Computed values

Compound; Symmetry; Case; Theory; Remark; Result
hydroxyl-terminated alpha-Al2O3(1-102) with 4.1 terminal and 4.1 bridging OH groups per square nanometer; -; "Si atom (in C3H9Si; bonded to 3 C, and to O of the surface) of the adsorbed product of the step O-H* + SiMe3(NMe2) → O-SiMe3* + HNMe2, surface coverage 0.82 nm⁻²"; r2SCAN on r2SCAN+rVV10 geometries; the product may have lower forms; "Bader charge of Si (ground state) 2.91 e; Bader charge of Si (with the core hole, counting its charge) 2.33 e; adsorbate's gain of Bader electrons with the core hole (which overstates the charge transfer) 0.23"
Si2N2O; #36; oxygen vacancy defect adjacent to a silicon vacancy defect, charge -2, atom: Si with 3 N at 1.65 to 1.66 Å, 2.0 Å from the defect; r2SCAN meta-GGA; the vacancy's electrons may be shared out unevenly; Bader charge of Si (ground state) 2.95 e
H–Si(100)(2×1) with one Si–H bond per dimer atom; -; "surface Si atom (bonded to H and 2 Si, and to O of the adsorbate; 0.1 Å above the adsorbate-free surface's top heavy atom; one of 2 alike) beside reacted N2O (split into N2 (with no bond to the surface) and O (on Si)), surface coverage 0.85 nm⁻²"; r2SCAN on r2SCAN+rVV10 geometries; other products may be lower; "Bader charge of Si (ground state) 1.52 e; Bader charge of Si (with the core hole, counting its charge) 0.51 e"
4H-SiC; -; boron replacing carbon adjacent to nitrogen replacing carbon, 4H stacking, Q = 0 e, at C positions with 4-fold (1.89 Å) and 4-fold (1.88–1.90 Å) Si coordination; r2SCAN meta-GGA; -; "Bader charge of Si (one atom 1.1 Å from the defect's centre) 2.56 e; Bader charge of Si (one atom 2.1 Å from the defect's centre) 2.76 e; Bader charge of Si (mean over 2 atoms 2.5 Å from the defect's centre) 2.56 e; Bader charge of Si (mean over 2 atoms 3.0 Å from the defect's centre) 2.78 e; Bader charge of Si (one atom 3.3 Å from the defect's centre) 2.56 e; Bader charge of C (mean over 2 atoms 3.4 Å from the defect's centre) -2.73 e"
α-quartz SiO2; -; interstitial potassium, charge state +1; r2SCAN meta-GGA; -; "Bader charge of Si (mean over 2 atoms 3.2 Å from the defect's centre) 3.23 e; Bader charge of O (one atom 3.4 Å from the defect's centre) -1.61 e"
pristine NiSi(010) in the Pnma setting with b as the smallest lattice parameter; -; "surface Si atom (bonded to 4 Ni and Si, and to S of the adsorbate; level with the adsorbate-free surface's top heavy atom) beside reacted EtSH (split into C2H5S (on Si) and H (on Si)), surface coverage 0.89 nm⁻²"; r2SCAN on r2SCAN+rVV10 geometries; "the thin slab distorts; the surface is metastable, as it has a lower form; other products may be lower"; "Bader charge of Si (ground state) 0.71 e; Bader charge of Si (with the core hole, counting its charge) -0.17 e"
clean TiN(100) slab; -; "Si atom (in C3H9Si; bonded to 3 C, and to N of the surface) of reacted SiMe3Cl (split into C3H9Si (on N and Ti) and Cl (on Ti)), surface coverage 0.86 nm⁻²"; r2SCAN on r2SCAN+rVV10 geometries; other products may be lower; "Bader charge of Si (ground state) 2.83 e; Bader charge of Si (with the core hole, counting its charge) 2.08 e; adsorbate's gain of Bader electrons with the core hole (which overstates the charge transfer) 0.65"
Si0.5Ge0.5(100)(2×1) surface with one hydrogen atom bonded to each end of every dimer; -; "surface Si atom (bonded to Si and 2 Ge, and to O of the adsorbate; 0.1 Å below the adsorbate-free surface's top heavy atom) beside reacted CF3COOH (turned into C2H2F3O2 (with H from the slab, on Si)), surface coverage 0.82 nm⁻²"; r2SCAN on r2SCAN+rVV10 geometries; "one random arrangement of the alloy; other products may be lower"; "Bader charge of Si (ground state) 1.01 e; Bader charge of Si (with the core hole, counting its charge) 0.16 e"
Al; #225; silicon on an aluminum site at a coherent twin boundary (CTB) on (111); r2SCAN (VASP); -; "Bader charge of Si (on the site nearest the fault plane) -1.6 e; shortest Si-Al distance (on the site nearest the fault plane) 2.806 Å; displacement of Si off its site (on the site nearest the fault plane) 0.00 Å; Bader charge of Si (far from the fault) -1.6 e; shortest Si-Al distance (far from the fault) 2.808 Å; displacement of Si off its site (far from the fault) 0.00 Å"
monoclinic HfO2; #14; silicon replacing hafnium adjacent to interstitial nitrogen, charge -1, on the O site with 4 Hf at 2.14 to 2.25 Å, atom: Si with 3 O at 1.65 to 1.70 Å and 1 N at 1.76 Å, part of the defect; r2SCAN meta-GGA; -; Bader charge of Si (ground state) 3.11 e
amorphous SiO2 between TiN(001) electrodes with 1.7 more O per nm²; -; "Si atom (bonded to 4 O at 1.61 to 1.65 Å; 3.6 Å into the amorphous SiO2 from the electrode's outer plane) in a stack"; r2SCAN meta-GGA; one small model of the interface; "Bader charge of Si (ground state) 3.33 e; gain of electrons on the atom with a core hole (in the bands within about 1 eV of the Fermi level) 0.00"
clean (111) surface of copper; -; "Si atom (bonded to 3 H and N, and to 3 Cu of the surface; one of 2 alike) of intact adsorbed trisilylamine, surface coverage 1.14 nm⁻²"; r2SCAN on r2SCAN+rVV10 geometries; -; "Bader charge of Si (ground state) 2.36 e; Bader charge of Si (with the core hole, counting its charge) 1.31 e; adsorbate's gain of Bader electrons with the core hole (which overstates the charge transfer) 1.01"
CoSi2(111) without adsorbates, its outer trilayer consisting of one Co plane between two Si planes; -; "surface Si atom (bonded to 4 Co and 2 Si, and to O of the adsorbate; 1.3 Å below the adsorbate-free surface's top heavy atom; one of 2 alike) beside reacted O2 (split into 2 × O (on Si)), surface coverage 0.91 nm⁻²"; r2SCAN on r2SCAN+rVV10 geometries; other products may be lower; "Bader charge of Si (ground state) 1.18 e; Bader charge of Si (with the core hole, counting its charge) 0.38 e"
β-Si3N4; P63/m; Sb on N's site, charge +2, on the N site with 3 Si at 1.73 Å; r2SCAN meta-GGA; -; Bader charge of Si (mean over 3 atoms 3.6 Å from the defect's centre) 3.08 e
bare Rh(111); -; "Si atom (in SiH; bonded to H, and to 3 Rh of the surface; one of 2 alike) of reacted Si2H6 (split into H2Si2 (on Rh) and 4 × H (on Rh)), coverage 1.01 per nm²"; r2SCAN on r2SCAN+rVV10 geometries; other products may be lower; "Bader charge of Si (ground state) 1.65 e; Bader charge of Si (with the core hole, counting its charge) 0.43 e; adsorbate's gain of Bader electrons with the core hole (which overstates the charge transfer) 1.86"
clean (0001) surface of ruthenium; -; "Si atom (in C6H18N3Si; bonded to 3 N, and to Ru of the surface) of reacted SiH(NMe2)3 (split into C6H18N3Si (on Ru) and H (on Ru)), surface coverage 0.99 nm⁻²"; r2SCAN on r2SCAN+rVV10 geometries; other products may be lower; "Bader charge of Si (ground state) 2.31 e; Bader charge of Si (with the core hole, counting its charge) 1.82 e; adsorbate's gain of Bader electrons with the core hole (which overstates the charge transfer) 1.08"
OH/H-terminated GaAs(110) (one OH on each top-layer Ga, one H on each top-layer As); -; "Si atom (in C3H9Si; bonded to 3 C, and to O of the surface) of the adsorbed product of the step O-H* + SiMe3(NMe2) → O-SiMe3* + HNMe2, surface coverage 0.74 nm⁻²"; r2SCAN on r2SCAN+rVV10 geometries; "the surface is metastable, as it has a lower form; the product may have lower forms"; "Bader charge of Si (ground state) 2.92 e; Bader charge of Si (with the core hole, counting its charge) 2.25 e; adsorbate's gain of Bader electrons with the core hole (which overstates the charge transfer) 0.24"
Mo; #229; vacancy-mediated migration of silicon, replacing molybdenum, with a molybdenum-site vacancy as its partner; r2SCAN meta-GGA; -; "Bader charge of Si (in the lowest state) -0.55 e; magnetic moment of Si (in the lowest state) 0.0 μB; relaxation volume (in the lowest state) -9.2 Å³; shortest Si-Mo distance (in the lowest state) 2.70 Å"